low-density a-InGaZnO₄ model with ρ = 5.24 g·cm⁻³, O atom (bonded to 3 Ga; 2.33 Å from the defect) at interstitial H (charge +1; as a hydroxyl; nearest metals Ga at 2.4 Å, Ga at 2.5 Å, Ga at 2.5 Å, Ga at 2.6 Å and Zn at 2.8 Å) by HSE06 on r2SCAN geometries (remark: such values missed their lab check; a learned potential made the glass) => ¹⁷O quadrupole coupling C_Q (eQV_zz/h) 6.32 MHz
clean GaN(10-10), band of the antisymmetric Ga-N stretch of NH bonded to three Ga (mixed with the skeletal bend at NH bonded to three Ga; 2 modes per cell) at the reacting site after the step H2O(g) → OH* + H* (at two bonded surface atoms (bare Ga and bare N)), 1.3 nm² cell by r2SCAN+rVV10 (remark: the product may have lower forms; less sure, as it couples to atoms that were held) => intensity-weighted harmonic frequency ΣI_iω_i/ΣI_i 589 1/cm, harmonic vibrational frequency upon H-to-D isotopic substitution 538 1/cm
an isolated pair of neutral Sb and I atoms, lowest electronic state found, the interaction energy over the bare nuclei's repulsion by scalar-relativistic r2SCAN (remark: not checked against measurements) => screening function at an interatomic distance of 1.4 Å 0.00230, screening function at an interatomic distance of 1.5 Å 0.00168, screening function at an interatomic distance of 1.6 Å 0.00122, screening function at an interatomic distance of 1.8 Å 0.000578, screening function at an interatomic distance of 2 Å 0.000204, screening function at an interatomic distance of 2.2 Å -5.43e-06
In-Ga-Zn oxide (amorphous, 5:1:6 metal atomic ratio), O atom (bonded to 2 In and 1 Zn; to 2 In and 2 Zn without the defect; 2.71 Å from the defect) at an O vacancy (charge 0; the missing O was bonded to 1 In and 3 Zn; nearest metals In at 1.5 Å, Zn at 1.5 Å, Zn at 2.4 Å, Zn at 2.9 Å and In at 3.5 Å) by r²SCAN (remark: not checked against measurements; a learned potential made the glass; it may ionize in a larger cell; with the core hole its sign may differ) => initial-state contribution to the O 1s binding energy shift from the average over O atoms in the defect-free film -0.40 eV, initial-state O 1s core-level binding energy shift relative to the same atom in the defect-free structure -0.04 eV